Simulation summary

[ωB97M-V/C-PCM//B3LYP-D4] the aqueous cleavage of the Si-O bond of Si(OSiH3)(OH)F-OSiH3 (a cluster model of SiO2) by HF with H3O⁺, 3 further explicit waters, etchant at 1 mol/L, its parts already together, associative path (remark: this method missed its lab check): relative free energy of the product complex (PC) at 25 °C, with the sum of the isolated reactants set to zero = 27.8 kJ mol⁻¹
[transition-state theory on ωB97M-V//PBE0-D3(BJ)] the gas-phase reaction Hf(NMe2)3(NiPr2) → Hf(NHiPr)(NMe2)3 + propene (remark: not checked against measurements): decadic logarithm of k∞ in s⁻¹ at a temperature of 200 °C = -18.5, decadic logarithm of k∞ in s⁻¹ at a temperature of 300 °C = -13.0, decadic logarithm of k∞ in s⁻¹ at a temperature of 400 °C = -9.1
[HSE06-D3(BJ)//r²SCAN+rVV10] fluorinated β-Ga2O3(010), with 11.6 F per nm², reaction Ga* + F* + HBr(g) → GaBr* + HF(g) at a top Ga atom (originally bonded to 3 F and 2 O), 1.37 nm² cell (remark: not checked against measurements; the surface is metastable, as it has a lower form): ligand-uptake reaction energy = -0.79 eV
[rev-vdW-DF2] free-standing 2H-MoSe2 monolayer with an adsorbed Li atom (remark: depends on the cell's size; not checked against measurements): binding energy of the free neutral atom to the sheet (positive if bound) = 1.49 eV